Hydrogen diffusing interstitially in orthorhombic IrSi in Pnma (at the highest-energy transition state for diffusion along [010], H coordinated by 2 Ir and 1 Si) was studied in r2SCAN, where its shortest H-Ir distance equals 1.71 Å, its shortest H-Si distance equals 1.83 Å, its distance of H from the nearest ideal Ir site equals 1.52 Å and its length of H's hop equals 2.17 Å.